Calculated properties

## manganese(III) fluoride [C2/c]
r2SCAN+U results
shortest Mn–F bond length: 1.83 Å

## Pu4MoO10 [R-3m]
r2SCAN results
electron effective mass m*: 13.00 m0